First-principles data

[r2SCAN+D3(BJ)-ATM] Hf2Zr2MoC5 in R3m, neutral C vacancy defect (site 4 of 5), 30-atom simulation cell, with respect to the elemental phases: defect formation enthalpy ΔHf = -0.3 eV
[r2SCAN meta-GGA] Mg2Ni3Si in R-3m, neutral Ni-on-Si antisite, 24-atom cell, from the pure elements: defect formation enthalpy ΔHf = 1.9 eV
[DFT (PBEsol)] Cd4GeSiO8 in P2/m, neutral Si-on-Cd antisite (site 1 of 2), 28-atom cell, from the pure elements: defect formation enthalpy ΔHf = -0.2 eV
[DFT (PBEsol)] Ag6Cu in R-3, neutral interstitial N, 28-atom cell, Cu-rich growth conditions: defect formation enthalpy ΔHf = 2.7 eV
[DFT (PBEsol)] Sn6GeO8 in P6_3mc, neutral O vacancy defect (site 1 of 4), 30-atom simulation cell, with respect to the elemental phases: defect formation enthalpy ΔHf = 3.7 eV
[PET-OMat-S (machine-learned potential)] Ti4RhCo in P4/mmm, neutral antisite Rh on the Co sublattice, 24-atom simulation cell, with respect to the elemental phases: defect formation enthalpy ΔHf = -0.9 eV
[PET-OMAD-S (machine-learned potential)] Pb7SnSe8 in P-1, neutral Pb vacancy defect (site 2 of 4), 32-atom simulation cell, with respect to the elemental phases: defect formation enthalpy ΔHf = 1.4 eV
[AM05] MgPt6Al in P4/mmm, neutral Pt vacancy (next to 4 Mg and 8 Pt), 32-atom cell, from the pure elements: defect formation enthalpy ΔHf = 2.1 eV
[HSE06 hybrid DFT] InAlPSb in R3m, neutral P vacancy defect (next to 3 Al and 1 In), 32-atom simulation cell, with respect to the elemental phases (remark: doubtful): defect formation enthalpy ΔHf = 2.7 eV
[BLYP] nickel manganite in Imma, neutral Ni vacancy defect, 28-atom simulation cell, with respect to the elemental phases (remark: doubtful: it includes the strain energy of another functional's geometry): defect formation enthalpy ΔHf = 0.8 eV
[r2SCAN meta-GGA] CdZn2S2Se in P6_3mc, neutral Se vacancy defect, 48-atom simulation cell, with respect to the elemental phases: defect formation enthalpy ΔHf = 3.6 eV
[DFT-LDA] Ca3YNi8 in Cm, neutral antisite Ca on the Ni sublattice (site 2 of 4), 36-atom simulation cell, with respect to the elemental phases (remark: doubtful: it includes the strain energy of another functional's geometry): defect formation enthalpy ΔHf = 1.6 eV
[DFT-LDA] InAl6P4As3 in R3m, neutral antisite In on the Al sublattice (site 3 of 6), 42-atom simulation cell, with respect to the elemental phases (remark: doubtful: it includes the strain energy of another functional's geometry): defect formation enthalpy ΔHf = 0.5 eV
[BEEF-vdW] Au4In3SnSb4 in Cm, neutral Sn-on-Sb antisite (site 2 of 4), 36-atom cell, from the pure elements (remark: doubtful: it includes the strain energy of another functional's geometry): defect formation enthalpy ΔHf = -0.4 eV
[MS-B86bl] FeRh2Sn in I4/mmm, neutral antisite Fe on the Sn sublattice, 32-atom simulation cell, with respect to the elemental phases (remark: doubtful: it includes the strain energy of another functional's geometry): defect formation enthalpy ΔHf = 1.3 eV
[DFT (PBEsol)] In2Al2NAs3 in Amm2, neutral antisite As on the N sublattice, 32-atom simulation cell, with respect to the elemental phases: defect formation enthalpy ΔHf = -0.5 eV